We ran r2SCAN+rVV10 on Gd2GeBr2 in No. 164 and found that its magnetization M is 0.0 μB/atom.

When tetragonal CoBiO3 is calculated with GGA-PBE, the magnetization M is 0.0 μB/atom.

When TiFeP in Pnma is calculated with r2SCAN+rVV10, the magnetization M is 0.0 μB/atom.

We ran r²SCAN on Sn4Ga2Mn6Lu in No. 191 and found that its magnetization M is 0.0 μB/atom.

When Fe2BaS3 in No. 38 is calculated with r²SCAN, the magnetization M is 0.0 μB/atom.

When AlLaKF7 in No. 12 is calculated with r2SCANh, the magnetization M is 0.0 μB/atom.

We ran r2SCAN+D4 on SCl4 in No. 11 and found that its magnetization M is 0.0 μB/atom.

We ran GGA-PBE on PbPdGd in No. 189 and found that its magnetization M is 0.0 μB/atom.

We ran r2SCANh on Zr2TlO5F in No. 8 and found that its magnetization M is 0.0 μB/atom.

We ran GGA-PBE on Na3U2Sb3 in P63/mcm and found that its magnetization M is 0.7 μB/atom.

We ran PBE0 on Rb2PoF6 in No. 87 and found that its magnetization M is 0.0 μB/atom.

We ran r²SCAN on Ta2HfCaO8 in No. 3 and found that its magnetization M is 0.0 μB/atom.

When BeRuSi in No. 63 is calculated with r²SCAN, the magnetization M is 0.0 μB/atom.

When Hf3As in C2/c is calculated with r²SCAN, the magnetization M is 0.0 μB/atom.

When Rh2CuBe3 in P-3m1 is calculated with r²SCAN, the magnetization M is 0.0 μB/atom.

When HfAs2Te3 in No. 36 is calculated with r2SCAN+rVV10, the magnetization M is 0.0 μB/atom.